Simulation summary

Task: estimate the ωB97M-V without VV10//ωB97X-D3(BJ) result for gaseous Pt(cod) (name: (1,5-cyclooctadiene)platinum) (remark: not checked against measurements).
Answer: isotropic static electronic polarizability 19.0 Å3

Task: estimate the ωB97M-V without VV10//ωB97X-D3(BJ) result for gaseous AsOI2 (name: diiodooxoarsenic) (remark: not checked against measurements).
Answer: isotropic static electronic polarizability 17.0 Å3

Task: estimate the ωB97M-V without VV10//ωB97X-D3(BJ) result for gaseous Ru(allyl)2(cod) (name: bis(allyl)(1,5-cyclooctadiene)ruthenium) (remark: not checked against measurements).
Answer: isotropic static electronic polarizability 28.5 Å3

Q: What does ωB97M-V without VV10//ωB97X-D3(BJ) give for gaseous MoCpMe (name: (cyclopentadienyl)(methyl)molybdenum) (remark: not checked against measurements)?
A: The isotropic static electronic polarizability is 16.2 Å3.

Q: What does ωB97M-V without VV10//ωB97X-D3(BJ) give for gaseous Sn(SH)4 (name: tetrakis(sulfanyl)tin) (remark: not checked against measurements)?
A: The isotropic static electronic polarizability is 19.2 Å3.

Q: What does ωB97M-V without VV10//ωB97X-D3(BJ) give for gaseous ScHEt2 (name: diethylhydridoscandium) (remark: not checked against measurements)?
A: The isotropic static electronic polarizability is 13.8 Å3.

Q: What does ωB97M-V without VV10//ωB97X-D3(BJ) give for gaseous Ru(CO)3(OH2) (name: aquatricarbonylruthenium) (remark: not checked against measurements)?
A: The isotropic static electronic polarizability is 14.0 Å3.

Q: What does ωB97M-V without VV10//ωB97X-D3(BJ) give for gaseous Ti(OtBu)2 (name: bis(tert-butoxo)titanium) (remark: not checked against measurements)?
A: The isotropic static electronic polarizability is 23.8 Å3.

Task: estimate the ωB97M-V without VV10//ωB97X-D3(BJ) result for gaseous IrCl3(NH2) (name: amidotrichloroiridium) (remark: not checked against measurements).
Answer: isotropic static electronic polarizability 15.5 Å3

Task: estimate the ωB97M-V without VV10//ωB97X-D3(BJ) result for gaseous CH2Cl (name: chloromethyl radical) (remark: not checked against measurements).
Answer: isotropic static electronic polarizability 4.31 Å3

Q: What does ωB97M-V without VV10//ωB97X-D3(BJ) give for gaseous ZrHCl2 (name: dichlorohydridozirconium) (remark: not checked against measurements)?
A: The isotropic static electronic polarizability is 11.5 Å3.

Q: What does ωB97M-V without VV10//ωB97X-D3(BJ) give for gaseous TiEt (name: ethyltitanium) (remark: not checked against measurements)?
A: The isotropic static electronic polarizability is 18.9 Å3.

Q: What does ωB97M-V without VV10//ωB97X-D3(BJ) give for gaseous MgH(NH2) (name: amidohydridomagnesium) (remark: not checked against measurements)?
A: The isotropic static electronic polarizability is 5.95 Å3.

Q: What does ωB97M-V without VV10//ωB97X-D3(BJ) give for gaseous InCl2Br (name: bromodichloroindium) (remark: not checked against measurements)?
A: The isotropic static electronic polarizability is 12.6 Å3.

Q: What does ωB97M-V without VV10//ωB97X-D3(BJ) give for gaseous PtOBr (name: bromooxoplatinum) (remark: not checked against measurements; a ground state's spin is unsure; spin-contaminated)?
A: The isotropic static electronic polarizability is 9.56 Å3.

Task: estimate the ωB97M-V without VV10//ωB97X-D3(BJ) result for gaseous Zr(vinyl)4 (name: tetravinylzirconium) (remark: not checked against measurements).
Answer: isotropic static electronic polarizability 21.1 Å3

Task: estimate the ωB97M-V without VV10//ωB97X-D3(BJ) result for gaseous ZrH2Cl (name: chlorodihydridozirconium) (remark: not checked against measurements; a structure keeps a stray imaginary mode).
Answer: isotropic static electronic polarizability 10.3 Å3

Q: What does ωB97M-V without VV10//ωB97X-D3(BJ) give for gaseous HfCp(NH2)3 (name: triamido(cyclopentadienyl)hafnium) (remark: not checked against measurements)?
A: The isotropic static electronic polarizability is 17.7 Å3.

Q: What does ωB97M-V without VV10//ωB97X-D3(BJ) give for gaseous Zn(tBu) (name: (tert-butyl)zinc) (remark: not checked against measurements)?
A: The isotropic static electronic polarizability is 14.8 Å3.

Q: What does ωB97M-V without VV10//ωB97X-D3(BJ) give for gaseous CI2 (name: diiodomethylene) (remark: not checked against measurements)?
A: The isotropic static electronic polarizability is 12.9 Å3.

Q: What does ωB97M-V without VV10//ωB97X-D3(BJ) give for gaseous SeCl (name: selenium monochloride) (remark: not checked against measurements)?
A: The isotropic static electronic polarizability is 6.27 Å3.

Q: What does ωB97M-V without VV10//ωB97X-D3(BJ) give for gaseous IrCl(PF3)2 (name: chlorobis(trifluorophosphine)iridium) (remark: not checked against measurements)?
A: The isotropic static electronic polarizability is 14.6 Å3.

Task: estimate the ωB97M-V without VV10//ωB97X-D3(BJ) result for gaseous Sn(SiH3)4 (name: tetrakis(silyl)tin) (remark: not checked against measurements).
Answer: isotropic static electronic polarizability 25.6 Å3

Task: estimate the ωB97M-V without VV10//ωB97X-D3(BJ) result for gaseous In(tBu)3 (name: tris(tert-butyl)indium) (remark: not checked against measurements).
Answer: isotropic static electronic polarizability 28.7 Å3

Q: What does ωB97M-V without VV10//ωB97X-D3(BJ) give for gaseous TiCl2(NMe2)2 (name: dichlorobis(dimethylamido)titanium) (remark: not checked against measurements)?
A: The isotropic static electronic polarizability is 20.6 Å3.

Task: estimate the ωB97M-V without VV10//ωB97X-D3(BJ) result for gaseous MnBr3 (name: manganese tribromide) (remark: not checked against measurements).
Answer: isotropic static electronic polarizability 16.6 Å3

Q: What does ωB97M-V without VV10//ωB97X-D3(BJ) give for gaseous CrCl (name: chromium monochloride) (remark: not checked against measurements)?
A: The isotropic static electronic polarizability is 8.72 Å3.

Q: What does ωB97M-V without VV10//ωB97X-D3(BJ) give for gaseous SnCl2(OH2) (name: aquadichlorotin) (remark: not checked against measurements)?
A: The isotropic static electronic polarizability is 11.8 Å3.

Task: estimate the ωB97M-V without VV10//ωB97X-D3(BJ) result for gaseous HfCl4(CO) (name: carbonyltetrachlorohafnium) (remark: not checked against measurements).
Answer: isotropic static electronic polarizability 16.0 Å3

Task: estimate the ωB97M-V without VV10//ωB97X-D3(BJ) result for gaseous SiMe3(CH2tBu) (name: trimethyl(neopentyl)silane) (remark: not checked against measurements).
Answer: isotropic static electronic polarizability 18.8 Å3

Q: What does ωB97M-V without VV10//ωB97X-D3(BJ) give for gaseous MnI (name: manganese monoiodide) (remark: not checked against measurements)?
A: The isotropic static electronic polarizability is 12.5 Å3.

Task: estimate the ωB97M-V without VV10//ωB97X-D3(BJ) result for gaseous SiHI2 (name: diiodosilyl radical) (remark: not checked against measurements).
Answer: isotropic static electronic polarizability 15.2 Å3